DFT results

Within PBEsol+DMFT, Fe4Al3 (I4/mmm) (+4.5% uniaxial strain along [001]) is found to have a max. long-lived d moment (PM state) of 1.512 μB, a max. d-shell μ_inst of 2.194 μB and a m*/m_band of 3.601.
Sb2CrO2Te3 (I4/mmm) was studied in PBEsol+DMFT, where its max. long-lived d moment (PM state) equals 3.681 μB and its max. d-shell μ_inst equals 3.864 μB.
molybdenum gallium oxide (MoGaO4) (I4_1md) was studied in PBEsol+DMFT, where its max. long-lived d moment (PM state) equals 0.879 μB and its max. d-shell μ_inst equals 1.657 μB.
Ag2CoAl3 intermetallic (P4/mmm) (in the Ir2CoAl3 lattice) was studied in PBEsol+DMFT, where its max. long-lived d moment (PM state) equals 0.264 μB, its max. d-shell μ_inst equals 1.298 μB and its m*/m_band equals 1.362.
IrNiCu intermetallic (I4mm) was studied in PBEsol+DMFT, where its max. long-lived d moment (PM state) equals 0.169 μB, its max. d-shell μ_inst equals 1.046 μB and its m*/m_band equals 1.286.
Pd6AgAu3Sn2 (Cm) was studied in PBEsol+DMFT, where its max. long-lived d moment (PM state) equals 0.017 μB, its max. d-shell μ_inst equals 0.654 μB and its m*/m_band equals 1.018.
Ti2Ni intermetallic (I4/mcm) was studied in PBEsol+DMFT, where its max. long-lived d moment (PM state) equals 0.247 μB, its max. d-shell μ_inst equals 1.675 μB and its m*/m_band equals 1.246.
VNbCN (R-3m) was studied in PBEsol+DMFT, where its max. long-lived d moment (PM state) equals 0.187 μB, its max. d-shell μ_inst equals 1.752 μB and its m*/m_band equals 1.219.
Within PBEsol+DMFT, hafnium ruthenium boride (HfRu3B) (Pm-3m) is found to have a max. long-lived d moment (PM state) of 0.088 μB, a max. d-shell μ_inst of 1.487 μB and a m*/m_band of 1.169.
Within PBEsol+DMFT, Ir4NiAu intermetallic (P4/mmm) is found to have a max. long-lived d moment (PM state) of 0.116 μB, a max. d-shell μ_inst of 1.049 μB and a m*/m_band of 1.087.
Within PBEsol+DMFT, Co3NiMn4 intermetallic (Im-3m) is found to have a max. long-lived d moment (PM state) of 3.365 μB and a max. d-shell μ_inst of 3.561 μB.
scandium titanium tin nitride (ScTiSnN) (P6_3mc) was studied in PBEsol+DMFT, where its max. long-lived d moment (PM state) equals 0.115 μB, its max. d-shell μ_inst equals 1.566 μB and its m*/m_band equals 1.139.
sodium iron sulfide (NaFeS2) (C2/m) was studied in PBEsol+DMFT (remark: not the ground state), where its max. long-lived d moment (PM state) equals 0.552 μB, its max. d-shell μ_inst equals 1.922 μB and its m*/m_band equals 1.597.
Within PBEsol+DMFT, magnesium niobium oxide (Mg2NbO3) (C2/m) (in the Mg2VO3 lattice) is found to have a max. long-lived d moment (PM state) of 0.119 μB, a max. d-shell μ_inst of 1.544 μB and a m*/m_band of 1.165.
Within PBEsol+DMFT, ZrNi2In3 intermetallic (P6/mmm) is found to have a max. long-lived d moment (PM state) of 0.042 μB, a max. d-shell μ_inst of 0.947 μB and a m*/m_band of 1.145.
Within PBEsol+DMFT, RuPd2Al3 intermetallic (P4/mmm) is found to have a max. long-lived d moment (PM state) of 0.046 μB, a max. d-shell μ_inst of 1.349 μB and a m*/m_band of 1.033.
Within PBEsol+DMFT, MnAgGa intermetallic (P6_3/mmc) is found to have a max. long-lived d moment (PM state) of 3.478 μB and a max. d-shell μ_inst of 3.628 μB.
WPd4 (R-3m) was studied in PBEsol+DMFT, where its max. long-lived d moment (PM state) equals 0.054 μB, its max. d-shell μ_inst equals 0.794 μB and its m*/m_band equals 1.079.
Within PBEsol+DMFT, FeAl2 intermetallic (Fmmm) is found to have a max. long-lived d moment (PM state) of 0.611 μB, a max. d-shell μ_inst of 1.732 μB and a m*/m_band of 1.911.
Ti4CoCu3 (P4mm) was studied in PBEsol+DMFT, where its max. long-lived d moment (PM state) equals 0.350 μB, its max. d-shell μ_inst equals 1.673 μB and its m*/m_band equals 1.286.
Within PBEsol+DMFT, palladium oxide (Pd3O8) (R-3) (in the Ni3O8 lattice) is found to have a max. long-lived d moment (PM state) of 0.306 μB, a max. d-shell μ_inst of 1.164 μB and a m*/m_band of 1.630.
Within PBEsol+DMFT, strontium zinc copper oxide (Sr2ZnCuO4) (Amm2) is found to have a max. long-lived d moment (PM state) of 0.942 μB and a max. d-shell μ_inst of 0.978 μB.
Within PBEsol+DMFT, TiSiO4 (I-4) (under biaxial strain of +1.5% in the (001) plane) is found to have a max. long-lived d moment (PM state) of 0.046 μB and a max. d-shell μ_inst of 1.200 μB.
RhAsSe (P2_13) was studied in PBEsol+DMFT, where its max. long-lived d moment (PM state) equals 0.000 μB and its max. d-shell μ_inst equals 1.178 μB.